Formula  Case  Theory  Remark  Result
AlSb (F-43m) with Zn on 6.25% of the Al sites (1.1×10²¹ cm⁻³)  periodic array of neutral dopants, at the undoped r2SCAN+rVV10 lattice, no spin-orbit coupling  HSE06 on r2SCAN geometries  not checked against measurements  no. of itinerant holes per dopant atom 1; calculated undoped host band gap 1.738 eV
F-43m AlAs host with germanium incorporated at 3.12% of the arsenic lattice positions (6.8×10²⁰ cm⁻³)  periodic dopants in the neutral charge state, lattice vectors of the r2SCAN-relaxed undoped host, spin-orbit effects omitted  DFT (r2SCAN)  not checked against measurements  no. of itinerant holes per dopant atom 1
heavily zinc-doped GaAlAs2 (P-4m2) with 12.5% aluminum-site substitution (1.4×10²¹ cm⁻³)  ordered-alloy model without spin-orbit coupling, periodic arrangement of neutral dopant atoms, undoped bulk r2SCAN cell dimensions  TASK on r2SCAN geometries  not checked against measurements  no. of itinerant holes per dopant atom 1
GaSb (space group F-43m) doped with Si to 1.1×10²¹ cm⁻³ (6.25% substitution of Sb)  periodic doping, neutral charge state, lattice vectors held at pristine r2SCAN+rVV10 values, SOC off  TASK on r2SCAN geometries  not checked against measurements  no. of itinerant holes per dopant atom 1
Si3Ge (P-4m2) with Zn on 6.25% of the Ge sites (7.5×10²⁰ cm⁻³)  ordered alloy, periodic array of neutral dopants, at the undoped r2SCAN lattice, no spin-orbit coupling  LAK on r2SCAN geometries  not checked against measurements  no. of itinerant holes per dopant atom 2
germanium (space group Fd-3m) substitutionally doped with zinc to 3.4×10²⁰ atoms/cm³ (0.781 atomic percent)  periodic dopants in charge state q = 0, undoped lattice parameters from r2SCAN, w/o SOC, CB edge taken as Ec(L)  DFT (r2SCAN)  not checked against measurements  no. of itinerant holes per dopant atom 2
F-43m GaP host with beryllium incorporated at 1.56% of the gallium lattice positions (3.9×10²⁰ cm⁻³)  periodic dopants in the neutral charge state, lattice vectors of the r2SCAN-relaxed undoped host, spin-orbit effects omitted  DFT (r2SCAN)  not checked against measurements  no. of itinerant holes per dopant atom 1
AlP (F-43m) with Mg on 6.25% of the Al sites (1.5×10²¹ cm⁻³)  periodic array of neutral dopants, at the undoped r2SCAN lattice, no spin-orbit coupling  TASK on r2SCAN geometries  not checked against measurements  no. of itinerant holes per dopant atom 1